Simulation summary

Task: estimate the r2SCAN on HSE06 geometries result for In on Hf's site next to interstitial H in monoclinic HfO2 [P21/c] (charge +1, spin 1/2, about C1 symmetry, nucleus: O with 2 Hf at 2.07 to 2.11 Å and 1 O at 2.32 Å, with the most spin) (remark: in a test radical the isotropic part was over 25% off the all-electron value).
Answer: a_iso(¹⁷O) -79.0 MHz and ¹⁷O dipolar hyperfine coupling T (A∥ = a_iso + 2T) -88.6 MHz

Task: estimate the ωB97M-V//r2SCAN+rVV10 result for PH3 on hydroxylated MgO(111) (13.1 μ-OH per nm²) (associative (non-dissociative) adsorption at 1.09 nm⁻²) (remark: not checked against measurements).
Answer: electronic adsorption energy ΔE_ads, exothermic negative -0.20 eV

Task: estimate the B3LYP-D4/C-PCM result for the first intermediate in the aqueous cleavage of the Si-N bond of Si(NHSiH3)(OH)2-NHSiH3 (a cluster model of silicon nitride) by H3PO4 with H3O⁺ (3 further explicit waters, etchant at 1 mol/L, its parts already together, associative path; at this point: adduct).
Answer: Si(central)–N(leaving) bond length 1.745 Å

Q: What does r2SCAN+rVV10//rev-vdW-DF2 give for CH3C(O)2CHC(CH2)O adsorbed on Ir(100) (remark: the same calculation in rev-vdW-DF2 missed its lab check)?
A: The formation energy E_f with respect to gaseous CH4, H2O and H2 is 4.42 eV.